compound  space group  system  functional  remark  result
monoclinic zirconium oxide  P2_1/c  Au_Zr defect, net spin moment: 0 μB for charge -1, 1 μB for charge -2  r2SCAN + one-dimensional multiphonon theory with HSE06 coupling  the host also self-traps holes; other routes probably dominate; such values missed their lab check badly, and real capture can be far faster  hole trapping cross-section at 300 K, direct multiphonon mechanism, trap charge -2 before capture 2e-20 cm²
zinc-blende ZnSe  -  I_Se defect  DD-RSH-CAM  a further charge may be stable; this method missed its lab check  most positive stable charge state 1 e; lowest stable defect charge state 0.00 e
silicon carbide (SiC)  P6_3mc  W_Si at the Si core of the vacancy-type Frank partial dislocation, 4H polytype, b = 1/4[0001], ξ along ⟨11-20⟩, faulted (0001) plane, lowest-energy core among those searched, 12.3 Å line length per defect  r2SCAN meta-GGA  -  distance between tungsten and its closest atom in the bulk, charge +1 1.98 angstrom; Löwdin charge of W in the bulk, charge state +1 1.18 e; m_Hirshfeld(W) in the bulk, q = +1 0.67 μ_B
a-Ga-Zn-O (cation ratio Ga:Zn = 5:1)  -  O atom (bonded to 2 Ga and 1 Zn; 3.86 Å from the defect) at interstitial H (charge -1; as H on metal; nearest metals Zn at 1.6 Å, Ga at 1.7 Å, Ga at 3.0 Å, Ga at 3.1 Å and Ga at 3.6 Å)  r2SCAN meta-GGA  not checked against measurements; a learned potential made the glass; usually not the lowest form at this charge; without the cell's charged background, about 0.2 eV higher per unit of positive charge; with the core hole its sign may differ  O 1s binding energy shift in the initial-state approximation, relative to the O mean in the pristine film -0.54 eV; O 1s binding energy shift in the initial-state approximation, relative to the same atom without the defect 0.04 eV
a single Sn adatom on Ta(100)  -  -  r2SCAN+rVV10  this method missed its lab check on metal adatoms  atomic adsorption energy with respect to the isolated atom (negative means binding) -5.389 eV
amorphous indium gallium zinc oxide with an atomic ratio of In:Ga:Zn = 3:2:1  -  O atom (neighbours Ga at 1.81 Å (which has 4 O), Zn at 2.00 Å (4 O), In at 2.08 Å (5 O); 2.46 Å from the defect) at an O vacancy (charge +2; the missing O was bonded to 1 In, 1 Ga and 1 Zn; nearest metals In at 2.2 Å, Ga at 2.5 Å, Zn at 2.7 Å, Zn at 2.7 Å and In at 3.5 Å)  HSE06 on r2SCAN geometries  such values missed their lab check; a learned potential made the glass  C_Q (e²qQ/h) of ¹⁷O 5.44 MHz; asymmetry parameter of the nuclear quadrupole interaction 0.30
interstitial Ti in organosilicate glass (SiCOH) with a methyl-to-Si ratio of 1  -  charge state 0, averaged over the lowest-energy site in each cell  HSE06 on r2SCAN geometries  not checked against measurements; the glass is a bond-switching model  solution energy (atomic Ti reference) -2.32 eV
ferroelectric orthorhombic hafnium dioxide  -  Sr_Hf–H_i pair, charge 0, spin 1/2, about C1 symmetry, nucleus: Hf with 7 O at 2.02 to 2.24 Å, 3.1 Å from the atom with the most spin  HSE06 hybrid DFT  this charge is never the stable one; the electron may be partly the host's own; the isotropic part lacks core polarization  hafnium-177 hyperfine interaction tensor eigenvalue closest to zero -6.05 MHz; intermediate-magnitude principal value of the ¹⁷⁷Hf hyperfine tensor -6.16 MHz; largest-magnitude principal value of the ¹⁷⁷Hf hyperfine tensor -6.88 MHz
chlorinated rutile TiO2(110), with 2.6 terminal Cl and 2.6 bridging Cl per nm²  -  C atom (bonded to 3 H and C) of intact adsorbed EtOH, adsorbed at a surface density of 0.87 × 10¹⁴ per cm²  PBEsol ΔSCF on r2SCAN+rVV10 geometries  its lab check passed, but had no case like this  C 1s core ionization energy (relative to the vacuum level of the surface with no adsorbate, calibrated using one experimental peak) 290.73 eV
initially clean Cu(111) surface with O at a coverage of 6.1 × 10¹⁴ cm⁻²  -  recoil ejection of CuO from the surface, CuO incl. shared ligands, outward surface-normal recoil of 7.654 eV (one trajectory), 9 Cu-Cu and 2 O-Cu surface bonds, Cu 1.13 Å below the top atom, 0.66 nm² cell, 0 K  r2SCAN molecular dynamics  -  largest force drawing CuO back toward the surface 3.43 eV/Å; increase in CuO height at maximum force F_max 1.47 angstrom; off-normal angle of the CuO trajectory as it gets clear of the surface 56 degrees; lateral center-of-mass kinetic energy of CuO upon detachment from the surface 0.45 eV; kinetic energy of the CuO group about its centre of mass as it comes free 0.06 eV; slab kinetic energy as CuO clears the surface 0.43 eV
a-In-Zn-O (cation ratio In:Zn = 1:1)  -  Zn atom (bonded to 4 O; 3.57 Å from the defect) at an O vacancy with one H 3.6 Å away (charge -1; as H on metal; the missing O was bonded to 1 In and 3 Zn; the metals nearest to the vacant site are In at 2.0 Å, Zn at 2.1 Å, In at 2.4 Å, In at 2.6 Å and Zn at 3.1 Å)  LAK on r2SCAN geometries  such values missed their lab check; a learned potential made the glass; it may ionize in a larger cell; metals trap two of the electrons, and in HSE06 such forms are almost never as stable as charge +1  ⁶⁷Zn NQCC (C_Q) -18.6 MHz
H-passivated Si(100)-2×1 surface made up of H–Si–Si–H dimers  -  band of the antisymmetric Si-O stretch of O bonded to C and Si (mixed with the O-C stretch of CH3 bonded to O; one mode per cell) at the reacting site after the step Si-H* + SiPh(OMe)3 → Si-SiPh(OMe)2* + MeOH, supercell cross-section 1.2 nm²  rev-vdW-DF2  not checked against measurements; the product may have lower forms  infrared band strength per cell for out-of-plane polarisation 11 km/mol